- germanium dangling bond back-bonded to three germanium atoms near the interface of Al$_2$O$_3$ with Ge(001), 0.6 Å into the Ge from interface 2, the lower (001) face of Ge against Al2O3, total charge -1, reaction: Ge-H + H in a bond of the channel → bare Ge + H2: r²SCAN (remark: one path at one site in one model; the bonds that change differ from those named; the products have a lower arrangement; not checked against measurements) energy of the final state relative to the neutral dangling bond alone, H2 in the gas and an electron at the conduction edge of Ge 0.11 eV